Computed values

Formula; Symmetry; Case; Functional; Remark; Result
monoclinic HfZr3Se6Te2; Cm; chlorine incorporated on the selenium sublattice (site 4 of 6), substituted fraction x = 1/24; r²SCAN+D3(BJ); -; substitution energy -0.42 eV
hexagonal CoCuSn2(11-20) slab; P-6m2; t_film = 10.0 Å; HSE12s; -; calculated energy band gap 0.00 eV
Ti3Cu2AgAl9; R3; -; OFR2; -; electronic DOS in a window of about ±0.4 eV centered on the Fermi energy 0.584 states/eV per atom
monoclinic TiNb4; C2/m; -; PET-OMAD-S (machine-learned potential); -; bulk modulus K 136 GPa
monoclinic In4Ga2As3Sb3; Pm; neutral antimony monovacancy (next to 2 Ga and 2 In), 24-atom simulation cell; DFT (LDA); -; electronic DOS in a window of about ±0.4 eV centered on the Fermi energy 0.206 states/eV per atom
rhombohedral InAl4As2Sb3; R3m; -; DFT-HSE06; -; "calculated widest gap in the density of states around E_F 0.435 eV; calculated energy gap between occupied and unoccupied states 0.435 eV"
tetragonal Mg2CdZn2Te5(100) slab; I-4m2; t_film = 8.9 Å; DFT (LDA); -; E_vac − E_CBM 3.93 eV
orthorhombic BaCaMnTe3; Cmcm; bismuth incorporated on the tellurium sublattice (6-fold site), substituted fraction x = 1/18; WC; not the ground state; "net spin magnetic moment per cell 29 μ_B; largest local magnetic moment (spin contribution) 4.333 μ_B"
monoclinic Sc3Zr; C2/m; lutetium incorporated on the scandium sublattice (site 1 of 3), substituted fraction x = 1/24; DFT-PBEsol; -; electronic DOS in a window of about ±0.4 eV centered on the Fermi energy 1.470 states/eV per atom
rhombohedral CaIrGaAl(11-20) slab; R3m; t_film = 12.8 Å; DFT-HSE06; -; electron work function 4.09 eV
tetragonal AcZn2PN4; I-42m; neutral phosphorus monovacancy, 32-atom simulation cell; DD-r²SCANH; -; "calculated widest gap in the density of states around E_F 0.414 eV; calculated energy gap between occupied and unoccupied states 0.000 eV; net spin magnetic moment per cell 5 μ_B; largest local magnetic moment (spin contribution) 0.852 μ_B"
cubic Nb6CuPb; Pm-3; -; rVV10; -; calculated energy band gap 0.00 eV
rhombohedral Hf2MoFe3; R-3m; neutral iron antisite on the hafnium site, 24-atom simulation cell; DFT-PBEsol; not the ground state; "electronic DOS in a window of about ±0.4 eV centered on the Fermi energy 1.079 states/eV per atom; spin polarisation near the Fermi level -24.25 %; net spin magnetic moment per cell 10.34 μ_B; largest local magnetic moment (spin contribution) 2.554 μ_B"
monoclinic Ca2Ag3AuGe2S4Se4; P2; -; TM; doubtful: it includes the strain energy of another functional's geometry; ΔE_mix vs. C2 CaAu2GeS2Se2 and C2 CaAg2GeS2Se2 8.512 meV per atom
trigonal La2PbI2; P-3m1; neutral lead antisite on the lanthanum site, 35-atom supercell, referenced to the pure elements; MS1; doubtful: it includes the strain energy of another functional's geometry; formation energy E_f 2.41 eV
orthorhombic BaMg6Ag2Au2; Amm2; -; r²SCAN+D4; -; electronic DOS in a window of about ±0.4 eV centered on the Fermi energy 0.486 states/eV per atom
Y3RuAu2; P4/mmm; neutral Au vacancy, 24-atom cell; DFT-r2SCAN; -; "average outward relaxation of the first-neighbor shell around the defect -0.019 Å; maximum host-atom displacement 0.094 Å"
TaNb2VC2; P3m1; (11-20) surface, 6.1 Å film; DFT-PBEsol; -; electron work function 3.50 eV
tetragonal Nb2TiMoC4; I-4m2; neutral titanium antisite on the niobium site (site 2 of 2), 32-atom supercell, referenced to the pure elements; DFT-PBEsol; -; formation energy E_f -0.86 eV
tetragonal Sc6ZnGeN8; P-42m; carbon incorporated on the nitrogen sublattice (next to 1 Ge and 3 Sc), substituted fraction x = 1/16; DFT-HSE06; -; "calculated widest gap in the density of states around E_F 1.714 eV; calculated energy gap between occupied and unoccupied states 1.714 eV; net spin magnetic moment per cell 1 μ_B; largest local magnetic moment (spin contribution) 0.495 μ_B"
orthorhombic V3SiC; Cmcm; -; r²SCAN+rVV10; -; electronic DOS in a window of about ±0.2 eV centered on the Fermi energy 0.576 states/eV per atom
tetragonal ordered CdSe0.5Te0.5(100) slab; P4/nmm; t_film = 6.2 Å; DFT-r2SCAN; -; electron work function 4.91 eV
D022 NbAl3; I4/mmm; silver incorporated on the aluminum sublattice (site 1 of 2), substituted fraction x = 1/27; DFT-r2SCAN; -; substitution energy 1.67 eV
ZrAg2Sn; Fm-3m; -; DFT-r2SCAN; -; mean atomic volume 19.7 Å3/atom